DFT results

We ran r2SCAN+rVV10 on the (100) surface of La2YNi2B2N3 (I4/mmm) (7.3 Å film) and found that its electronic density of states near the Fermi level (within about 0.2 eV) is 0.464 states/eV per atom.
We ran vdW-DF on the tetragonal Mg4IrCu (110) surface (#123) (thickness t = 9.1 Å) and found that its electronic density of states near the Fermi level (within about 0.2 eV) is 0.473 states/eV per atom.
We ran r2SCAN+SOC on the hexagonal ZrAuCu (11-20) surface (#187) (thickness t = 11.2 Å) and found that its electronic density of states near the Fermi level (within about 0.2 eV) is 0.870 states/eV per atom.
When a two-dimensional (2D) nanosheet of rhombohedral Na2TcI6 (#148) (thickness 1 layer) is calculated with HSE06 (remark: doubtful: the cells may be in different spin or electronic states, so their differences needn't come from the stated change), the electronic density of states near the Fermi level (within about 0.2 eV) is 0.844 states/eV per atom.
When the trigonal ordered Hf1.5Zr0.5BiAs (11-20) surface (#156) (thickness t = 7.8 Å) is calculated with WC, the electronic density of states near the Fermi level (within about 0.2 eV) is 0.701 states/eV per atom.
When the hexagonal Hf6Sn2Ge (10-10) surface (#189) (thickness t = 13.1 Å) is calculated with r²SCAN, the electronic density of states near the Fermi level (within about 0.2 eV) is 0.702 states/eV per atom.
We ran PBEsol on Ba3CuIn (C2/m) and found that its electronic density of states near the Fermi level (within about 0.2 eV) is 1.089 states/eV per atom, its Hill shear modulus is 6.53 GPa, its Young's modulus (Voigt–Reuss–Hill average) is 17.11 GPa, its Poisson's ratio from the Hill-averaged bulk and shear moduli is 0.310, its vL (polycrystal) is 2.188 km s⁻¹ and its polycrystalline transverse sound velocity is 1.148 km s⁻¹.
When the orthorhombic V5Cu (010) surface (#65) (thickness t = 6.0 Å) is calculated with HSE06, the electronic density of states near the Fermi level (within about 0.2 eV) is 1.274 states/eV per atom.
When the tetragonal YTaGe (100) surface (#129) (thickness t = 4.0 Å) is calculated with r²SCAN, the electronic density of states near the Fermi level (within about 0.2 eV) is 1.109 states/eV per atom.
When the rhombohedral YNi4GaAl2 (10-10) surface (#166) (thickness t = 5.8 Å) is calculated with r2SCAN+rVV10, the electronic density of states near the Fermi level (within about 0.2 eV) is 0.591 states/eV per atom.
We ran TASK on a thin film exposing the (10-10) face of Y3NiIn5 (thickness: approx. 13 Å, indexing: ordered cell, substitution: Tl for outermost In) and found that its electronic density of states near the Fermi level (within about 0.2 eV) is 0.393 states/eV per atom.
We ran r²SCAN on the tetragonal Ta4Ru5Zn (110) surface (#123) (thickness t = 6.7 Å) (remark: doubtful) and found that its electronic density of states near the Fermi level (within about 0.2 eV) is 0.695 states/eV per atom.
When tetragonal Ti2TaSb (#123) is calculated with SOGGA, the electronic density of states near the Fermi level (within about 0.2 eV) is 0.753 states/eV per atom and the Fermi velocity averaged over the Fermi surface is 3.303 10⁵ m/s.
We ran HSE06 on the rhombohedral Co3Zn (11-20) surface (#166) (thickness t = 5.0 Å) and found that its electronic density of states near the Fermi level (within about 0.2 eV) is 0.208 states/eV per atom, its electron spin polarization in an energy window around EF is 32.78 % and its highest spin moment of any atom is 2.229 μ_B.
We ran LDA on the rhombohedral Ti3AgS6 (11-20) surface (#148) (thickness t = 11.7 Å) and found that its electronic density of states near the Fermi level (within about 0.2 eV) is 0.402 states/eV per atom.
We ran r2SCAN+SOC on the (100) surface of YbNi2Si2 (I4/mmm) (7.8 Å film) (remark: doubtful) and found that its electronic density of states near the Fermi level (within about 0.2 eV) is 2.641 states/eV per atom.
When the (010) surface of Sc5ZrP6 (C2/m) (16.7 Å film) is calculated with vdW-DF-cx, the electronic density of states near the Fermi level (within about 0.2 eV) is 0.233 states/eV per atom.
When the tetragonal AgIn4 (001) surface (#87) (thickness t = 9.8 Å) is calculated with LDA (VWN) (remark: doubtful: the cells may differ in a second way, such as a distortion that only some of them made, so their differences needn't come from the stated change), the electronic density of states near the Fermi level (within about 0.2 eV) is 0.401 states/eV per atom.
We ran HSE06 on the rhombohedral Mo2GaC (11-20) surface (#160) (thickness t = 6.0 Å) and found that its electronic density of states near the Fermi level (within about 0.2 eV) is 0.555 states/eV per atom.
When tetragonal ZrAuGe2 (#129) is calculated with r²SCAN, the electronic density of states near the Fermi level (within about 0.2 eV) is 0.376 states/eV per atom.
When the (111) surface of L12 CrPt3 (Pm-3m) (6.7 Å film) is calculated with PBEsol, the electronic density of states near the Fermi level (within about 0.2 eV) is 1.588 states/eV per atom, the electron spin polarization in an energy window around EF is 46.51 % and the highest spin moment of any atom is 2.975 μ_B.
When the tetragonal HfNbIn (110) surface (#107) (thickness t = 7.5 Å) is calculated with r2SCAN+D3(BJ), the electronic density of states near the Fermi level (within about 0.2 eV) is 1.278 states/eV per atom.
We ran HISS on the rhombohedral Sc4Ag2ZnGa (11-20) surface (#166) (thickness t = 4.7 Å) and found that its electronic density of states near the Fermi level (within about 0.2 eV) is 0.631 states/eV per atom.
When a thin film exposing the (100) face of HfGe2BiO8 (about 10 Å thick, with selenium in place of the outermost oxygen) is calculated with HSE06 (remark: doubtful), the electronic density of states near the Fermi level (within about 0.2 eV) is 0.099 states/eV per atom.
When the tetragonal Pt3AgGa2 (110) surface (#123) (thickness t = 4.0 Å) is calculated with PBEsol, the electronic density of states near the Fermi level (within about 0.2 eV) is 0.362 states/eV per atom.
When a thin film exposing the (10-11) face of Zn4Al (~10 Å slab cut parallel to {733} of the cubic parent structure, with Ag occupying the outermost Zn sites) is calculated with HSE06 (remark: doubtful), the electronic density of states near the Fermi level (within about 0.2 eV) is 0.296 states/eV per atom.
We ran MVS on the trigonal ZrNbAlC (10-10) surface (#164) (thickness t = 8.3 Å) and found that its electronic density of states near the Fermi level (within about 0.2 eV) is 0.501 states/eV per atom.
When the (110) surface of SnPtGe (F-43m) (8.8 Å film) is calculated with HSE06, the electronic density of states near the Fermi level (within about 0.2 eV) is 0.261 states/eV per atom.
When a (110) film of Sc2NiGa (about 9 Å thick (on the ordered crystal's own axes)) is calculated with HSE06, the electronic density of states near the Fermi level (within about 0.2 eV) is 0.607 states/eV per atom.
When the (110) surface of BaPdGa (P213) (9.6 Å film) is calculated with r²SCAN, the electronic density of states near the Fermi level (within about 0.2 eV) is 0.634 states/eV per atom.
We ran r2SCAN+D3(BJ)-ATM on the (11-20) surface of Mg2LaAu4Zn (R-3m) (4.5 Å film) and found that its electronic density of states near the Fermi level (within about 0.2 eV) is 0.528 states/eV per atom.
We ran HSE06+D3(BJ) on rhombohedral NbSn2S6 (#148) and found that its electronic density of states near the Fermi level (within about 0.2 eV) is 0.212 states/eV per atom.